InAlP2 (Pmn21) by a search for surface states (r²SCAN) (remark: may differ on a face or cut of like energy) -> computed band gap of the surface at the semilocal level 1.70 eV
Ca$_2$SbI (R$\bar{3}$m) by a search for surface states (r²SCAN+rVV10) (remark: may differ on a face or cut of like energy) -> computed band gap of the surface at the semilocal level 1.39 eV
CrVO4-type indium orthophosphate (Cmcm) by a search for surface states (r²SCAN) -> computed band gap of the surface at the semilocal level 3.13 eV
PbCaS$_2$ (Cmmm) by a search for surface states (r²SCAN+rVV10) (remark: may differ on a face or cut of like energy) -> computed band gap of the surface at the semilocal level 2.33 eV
GaBe$_2$PN$_4$ (Pc) by a search for surface states (r²SCAN) -> computed band gap of the surface at the semilocal level 3.04 eV
Al$_3$ScCaO$_7$ (P2$_1$/c) by a search for surface states (r²SCAN) (remark: may differ on a face or cut of like energy) -> computed band gap of the surface at the semilocal level 4.76 eV
TlGeCl$_3$ (P2$_1$/m) by a search for surface states (r²SCAN+rVV10) (remark: may differ on a face or cut of like energy) -> computed band gap of the surface at the semilocal level 3.48 eV
rhombohedral copper scandium oxide by a search for surface states (r²SCAN) -> computed band gap of the surface at the semilocal level 2.37 eV
Ga$_2$Si$_2$O$_7$ (C2/c) by a search for surface states (r²SCAN) (remark: may differ on a face or cut of like energy) -> computed band gap of the surface at the semilocal level 4.12 eV
Mg6SbPN2 (Fm-3m) by a search for surface states (r²SCAN) (remark: the crystal distorts in a learned potential) -> computed band gap of the surface at the semilocal level 1.38 eV
orthorhombic ZnGeN2 (Pna21) by a search for surface states (r²SCAN) (remark: may differ on a face or cut of like energy) -> computed band gap of the surface at the semilocal level 2.06 eV
BaSnB$_2$O$_6$ (R$\bar{3}$) by a search for surface states (r²SCAN) -> computed band gap of the surface at the semilocal level 3.42 eV
Al$_3$AgAsPS$_2$ (Pmc2$_1$) by a search for surface states (r²SCAN) -> computed band gap of the surface at the semilocal level 2.30 eV
Al$_3$GaN$_4$ (Cmcm) by a search for surface states (r²SCAN) -> computed band gap of the surface at the semilocal level 3.41 eV
BaSr3Ti4O12 (I4mm) by a search for surface states (r²SCAN) (remark: may differ on a face or cut of like energy; a learned potential puts a cut that couldn't be used 0.16 J/m² lower) -> computed band gap of the surface at the semilocal level 2.19 eV
Be$_4$CuTe$_3$SeI (P1) by a search for surface states (r²SCAN) -> computed band gap of the surface at the semilocal level 1.82 eV
Al$_2$GaSi$_2$As$_3$ (Pmn2$_1$) by a search for surface states (r²SCAN) -> computed band gap of the surface at the semilocal level 1.03 eV
Al3SbTe3 (C2221) by a search for surface states (r²SCAN+rVV10) -> computed band gap of the surface at the semilocal level 1.20 eV
PbBaS$_2$ (R$\bar{3}$m) by a search for surface states (r²SCAN+rVV10) (remark: may differ on a face or cut of like energy) -> computed band gap of the surface at the semilocal level 2.17 eV
Si$_2$O$_3$Cl$_2$ (I$\bar{4}$2d) by a search for surface states (r²SCAN+rVV10) -> computed band gap of the surface at the semilocal level 6.46 eV
AlBe$_2$AgTe$_4$ (I$\bar{4}$) by a search for surface states (r²SCAN+rVV10) -> computed band gap of the surface at the semilocal level 1.55 eV
Mg$_9$Sb$_2$AsN$_3$ (P4/mmm) by a search for surface states (r²SCAN+rVV10) (remark: may differ on a face or cut of like energy) -> computed band gap of the surface at the semilocal level 1.05 eV
Al$_2$Ge$_2$O$_7$ (Fdd2) by a search for surface states (r²SCAN) -> computed band gap of the surface at the semilocal level 3.80 eV
pseudowollastonite-type barium metagermanate by a search for surface states (r²SCAN) (remark: may differ on a face or cut of like energy) -> computed band gap of the surface at the semilocal level 3.50 eV